RhMg₆ (#63) / DFT-r2SCAN / ε2^inter(3 eV): 8.5 / ε2^inter(5 eV): 2.3
In₃Ag (#166) / DFT-r2SCAN / ε2^inter(0.5 eV): 107 / ε2^inter(0.75 eV): 79 / ε2^inter(1 eV): 54 / ε2^inter(1.25 eV): 36 / ε2^inter(1.5 eV): 31 / ε2^inter(2 eV): 25
Zr2Pd9Cu (P4/mmm) / DFT-r2SCAN / ε2^inter(0.5 eV): 49 / ε2^inter(0.75 eV): 40 / ε2^inter(1 eV): 18 / ε2^inter(1.25 eV): 14 / ε2^inter(1.5 eV): 18 / ε2^inter(2 eV): 36
InCuPd₆ (#123) / DFT-r2SCAN / ε2^inter(0.5 eV): 83 / ε2^inter(0.75 eV): 47 / ε2^inter(1 eV): 29 / ε2^inter(1.25 eV): 24 / ε2^inter(1.5 eV): 21 / ε2^inter(2 eV): 18
SrCu2Zn9 (I41/amd) / DFT-r2SCAN / ε2^inter(0.5 eV): 114 / ε2^inter(0.75 eV): 58 / ε2^inter(1 eV): 41 / ε2^inter(1.25 eV): 36 / ε2^inter(1.5 eV): 37 / ε2^inter(2 eV): 28
Mn₄CrTa₅ (#123) / DFT-r2SCAN / ε2^inter(3 eV): 29 / ε2^inter(5 eV): 15
CrTaSi (#189) / DFT-r2SCAN / ε2^inter(0.5 eV): 37 / ε2^inter(0.75 eV): 30 / ε2^inter(1 eV): 23 / ε2^inter(1.25 eV): 32 / ε2^inter(1.5 eV): 43 / ε2^inter(2 eV): 29
In₃Au₂PdY₃ (#189) / DFT-r2SCAN / ε2^inter(0.5 eV): 14 / ε2^inter(0.75 eV): 20 / ε2^inter(1 eV): 32 / ε2^inter(1.25 eV): 26 / ε2^inter(1.5 eV): 28 / ε2^inter(2 eV): 16